harmonic transition-state theory on RPBE//rev-vdW-DF2 predicts that the reaction cyclo[C(C(C)(CH2))CCHC(CH3)(O)CHCH]* + O* → cyclo[C(C(C)(CH2))CCC(CH3)(O)CHCH]* + OH* on Ru(10-11) (remark: the barrier may be too low, as DFT didn't follow the whole path) has a log10 of the forward rate constant in site⁻¹ s⁻¹ at 200 °C and unit coverages of -1.2, a log10 of the forward rate constant in site⁻¹ s⁻¹ at 300 °C and unit coverages of 1.4, a log10 of the forward rate constant in site⁻¹ s⁻¹ at 400 °C and unit coverages of 3.2 and a log₁₀(k_−1/s⁻¹), reverse step, per site with θ = 1 for each reacting adsorbate, T = 300 °C of 5.4.

harmonic transition-state theory on r2SCAN+rVV10//rev-vdW-DF2 gives the reaction cyclo[CH(SiCl2)CHCHCHCH]* → (Cp)* + SiCl2* on Si-terminated C54-TiSi2(111) (remark: the same calculation in rev-vdW-DF2 missed its lab check on barriers) a lg(k_fwd/s⁻¹) at 200 °C of 8.2, a lg(k_fwd/s⁻¹) at 300 °C of 9.0 and a lg(k_fwd/s⁻¹) at 400 °C of 9.5.

harmonic transition-state theory on rev-vdW-DF2 gives C–H bond scission in C5H6* to give C5H5* and H* on Mo(321) (remark: this method missed its lab check on barriers) a lg(k_fwd/s⁻¹) at 200 °C of 10.2, a lg(k_fwd/s⁻¹) at 300 °C of 10.7, a lg(k_fwd/s⁻¹) at 400 °C of 11.1, a log₁₀(k_−1/s⁻¹), reverse step, per site with θ = 1 for each reacting adsorbate, T = 300 °C of 0.5 and a log10 γ at 300 °C, γ = reaction probability per gas-surface collision of 0.0.

harmonic transition-state theory on optB88-vdW//rev-vdW-DF2 gives the elementary step CHC(O)CHC(C)O* + * → CC(O)CHC(C)O* + H* on Rh(211) (remark: the same calculation in rev-vdW-DF2 missed its lab check on barriers) a lg(k_fwd/s⁻¹) at 200 °C of 8.1, a lg(k_fwd/s⁻¹) at 300 °C of 9.0, a lg(k_fwd/s⁻¹) at 400 °C of 9.7 and a log₁₀(k_−1/s⁻¹), reverse step, per site with θ = 1 for each reacting adsorbate, T = 300 °C of 4.0.

harmonic transition-state theory on rev-vdW-DF2 predicts that the reaction (Cp)* → CHCHCHCHCH* on Ni-terminated δ-Ni2Si(100) (axes b < a < c) (remark: this method missed its lab check on barriers) has a lg(k_fwd/s⁻¹) at 200 °C of 1.0, a lg(k_fwd/s⁻¹) at 300 °C of 2.9, a lg(k_fwd/s⁻¹) at 400 °C of 4.3 and a log10 of the reverse rate constant in s⁻¹ at 300 °C of 11.1.

harmonic transition-state theory on r2SCAN+rVV10//rev-vdW-DF2 gives the reaction IrCp(CO)2* → Ir(cyclo[CCHCHCHCH])(CO)2* + H* on Ir(111) (remark: the same calculation in rev-vdW-DF2 missed its lab check on barriers) a lg(k_fwd/s⁻¹) at 200 °C of 7.9, a lg(k_fwd/s⁻¹) at 300 °C of 8.9, a lg(k_fwd/s⁻¹) at 400 °C of 9.6, a log₁₀(k_−1/s⁻¹), reverse step, per site with θ = 1 for each reacting adsorbate, T = 300 °C of 3.5 and a log10 γ at 300 °C, γ = reaction probability per gas-surface collision of 0.0.

harmonic transition-state theory on rev-vdW-DF2 gives bond scission in CH3CCH* yielding CH3CC* + H* on hexagonal MoSi2(10-11) terminated by Si atoms (remark: this method missed its lab check on barriers; a much lower path may exist) a lg(k_fwd/s⁻¹) at 200 °C of -1.1, a lg(k_fwd/s⁻¹) at 300 °C of 1.4, a lg(k_fwd/s⁻¹) at 400 °C of 3.2, a log₁₀(k_−1/s⁻¹), reverse step, per site with θ = 1 for each reacting adsorbate, T = 300 °C of 2.5 and a log10 γ at 300 °C, γ = reaction probability per gas-surface collision of 0.0.

harmonic transition-state theory on optB88-vdW//rev-vdW-DF2 gives the reaction cyclo[CH(SiH2)CHCHCHCH]* → (Cp)* + SiH2* on Sc/Si-terminated ScSi(010) (axes c < a < b) (remark: the same calculation in rev-vdW-DF2 missed its lab check on barriers; the program warned about an electronic state) a lg(k_fwd/s⁻¹) at 200 °C of 10.1, a lg(k_fwd/s⁻¹) at 300 °C of 10.6, a lg(k_fwd/s⁻¹) at 400 °C of 11.0 and a log₁₀(k_−1/s⁻¹), reverse step, per site with θ = 1 for each reacting adsorbate, T = 300 °C of 3.0.

harmonic transition-state theory on rev-vdW-DF2 gives the reaction SiFN(CH3)2* → SiN(CH3)2* + F* on Si-terminated CoSi2(111) (remark: this method missed its lab check on barriers) a lg(k_fwd/s⁻¹) at 200 °C of 5.0, a lg(k_fwd/s⁻¹) at 300 °C of 6.6, a lg(k_fwd/s⁻¹) at 400 °C of 7.7 and a log₁₀(k_−1/s⁻¹), reverse step, per site with θ = 1 for each reacting adsorbate, T = 300 °C of 8.7.

harmonic transition-state theory on rev-vdW-DF2 predicts that the reaction cyclo[CH(SiCl2)CHCHCHCH]* → cyclo[CH(SiCl)CHCHCHCH]* + Cl* on Si-terminated TiSi(210) (axes b < c < a) (remark: this method missed its lab check on barriers) has a lg(k_fwd/s⁻¹) at 200 °C of 11.8, a lg(k_fwd/s⁻¹) at 300 °C of 12.0, a lg(k_fwd/s⁻¹) at 400 °C of 12.1 and a log₁₀(k_−1/s⁻¹), reverse step, per site with θ = 1 for each reacting adsorbate, T = 300 °C of 11.1.

harmonic transition-state theory on r2SCAN+rVV10//rev-vdW-DF2 gives the reaction OH* → H* + O* on W(110) (remark: the same calculation in rev-vdW-DF2 missed its lab check on barriers) a lg(k_fwd/s⁻¹) at 200 °C of 8.9, a lg(k_fwd/s⁻¹) at 300 °C of 9.7, a lg(k_fwd/s⁻¹) at 400 °C of 10.2 and a log₁₀(k_−1/s⁻¹), reverse step, per site with θ = 1 for each reacting adsorbate, T = 300 °C of -3.3.

harmonic transition-state theory on r2SCAN+rVV10//rev-vdW-DF2 predicts that the reaction Ir(acac)(CO)2* → Ir(acac)(CO)* + CO* on Si-terminated IrSi(011) (axes b < a < c) (acac: acetylacetonate) (remark: the same calculation in rev-vdW-DF2 missed its lab check on barriers; the saddle has no imaginary mode on a rigid slab) has a lg(k_fwd/s⁻¹) at 200 °C of 6.5, a lg(k_fwd/s⁻¹) at 300 °C of 7.6, a lg(k_fwd/s⁻¹) at 400 °C of 8.5, a log₁₀(k_−1/s⁻¹), reverse step, per site with θ = 1 for each reacting adsorbate, T = 300 °C of -0.8 and a log10 γ at 300 °C, γ = reaction probability per gas-surface collision of 0.0.

harmonic transition-state theory on r2SCAN+rVV10//rev-vdW-DF2 gives the breakup of surface-bound CCN into adsorbed CN and a C adatom on the aluminum-terminated (110) face of gamma-phase TiAl (remark: the same calculation in rev-vdW-DF2 missed its lab check on barriers; the slab's lower magnetic state isn't used) a lg(k_fwd/s⁻¹) at 200 °C of 0.7, a lg(k_fwd/s⁻¹) at 300 °C of 2.9, a lg(k_fwd/s⁻¹) at 400 °C of 4.5 and a log₁₀(k_−1/s⁻¹), reverse step, per site with θ = 1 for each reacting adsorbate, T = 300 °C of 3.8.

harmonic transition-state theory on r2SCAN+rVV10//rev-vdW-DF2 gives dissociation of adsorbed N(CH3)2 into CH3NCH2* and H* on Si-terminated NiSi2(111) (remark: the same calculation in rev-vdW-DF2 missed its lab check on barriers) a lg(k_fwd/s⁻¹) at 200 °C of 3.2, a lg(k_fwd/s⁻¹) at 300 °C of 4.8, a lg(k_fwd/s⁻¹) at 400 °C of 6.0 and a log₁₀(k_−1/s⁻¹), reverse step, per site with θ = 1 for each reacting adsorbate, T = 300 °C of 9.5.

harmonic transition-state theory on optB88-vdW//rev-vdW-DF2 predicts that the loss of one H atom from adsorbed CH2CH to the Al/Co-terminated CoAl(110) surface, leaving C2H2* and H* (remark: the same calculation in rev-vdW-DF2 missed its lab check on barriers) has a lg(k_fwd/s⁻¹) at 200 °C of 8.6, a lg(k_fwd/s⁻¹) at 300 °C of 9.4, a lg(k_fwd/s⁻¹) at 400 °C of 10.0 and a log₁₀(k_−1/s⁻¹), reverse step, per site with θ = 1 for each reacting adsorbate, T = 300 °C of 2.0.

harmonic transition-state theory on optB88-vdW//rev-vdW-DF2 predicts that Ti(NH)* → TiN* + H* on the N/Ti-terminated TiN(100) surface (remark: the same calculation in rev-vdW-DF2 missed its lab check on barriers; the barrier may be too low, as DFT didn't follow the whole path) has a lg(k_fwd/s⁻¹) at 200 °C of 4.8, a lg(k_fwd/s⁻¹) at 300 °C of 6.1, a lg(k_fwd/s⁻¹) at 400 °C of 7.0 and a log₁₀(k_−1/s⁻¹), reverse step, per site with θ = 1 for each reacting adsorbate, T = 300 °C of 10.4.

harmonic transition-state theory on RPBE//rev-vdW-DF2 predicts that the reaction Al(Me-amd)Cl* → Al(Me-amd)* + Cl* on Al/Ni-terminated NiAl(110) (Me-amd: N,N'-dimethylacetamidinate) has a lg(k_fwd/s⁻¹) at 200 °C of 11.2, a lg(k_fwd/s⁻¹) at 300 °C of 11.8, a lg(k_fwd/s⁻¹) at 400 °C of 12.3 and a log₁₀(k_−1/s⁻¹), reverse step, per site with θ = 1 for each reacting adsorbate, T = 300 °C of 13.1.

harmonic transition-state theory on RPBE//rev-vdW-DF2 predicts that the reaction SiI2OC(CH3)(CHC(CH3)(O))* → acac* + SiI2* on Co/Si-terminated CoSi(100) (acac: acetylacetonate) (remark: an adsorbate has partly split; the barrier may be too low, as DFT didn't follow the whole path) has a lg(k_fwd/s⁻¹) at 200 °C of 6.1, a lg(k_fwd/s⁻¹) at 300 °C of 7.2 and a lg(k_fwd/s⁻¹) at 400 °C of 7.9.

harmonic transition-state theory on optB88-vdW//rev-vdW-DF2 gives the dissociation of adsorbed MoO(OH) into adsorbed Mo(OH) and O on Mo/N-terminated β-Mo2N(001) (remark: the same calculation in rev-vdW-DF2 missed its lab check on barriers) a lg(k_fwd/s⁻¹) at 200 °C of -5.7, a lg(k_fwd/s⁻¹) at 300 °C of -2.2, a lg(k_fwd/s⁻¹) at 400 °C of 0.2 and a log₁₀(k_−1/s⁻¹), reverse step, per site with θ = 1 for each reacting adsorbate, T = 300 °C of 8.3.

harmonic transition-state theory on optB88-vdW//rev-vdW-DF2 gives CH3CH(CH2)CH3 group transfer from adsorbed Al(CH3CH(CH2)CH3)(CH3O) to the Al-terminated Al3Ta(110) surface leaving adsorbed Al(CH3O) (remark: the same calculation in rev-vdW-DF2 missed its lab check on barriers; no saddle, and the path may rise further) a lg(k_fwd/s⁻¹) at 200 °C of 1.8, a lg(k_fwd/s⁻¹) at 300 °C of 3.8, a lg(k_fwd/s⁻¹) at 400 °C of 5.3 and a log₁₀(k_−1/s⁻¹), reverse step, per site with θ = 1 for each reacting adsorbate, T = 300 °C of 11.5.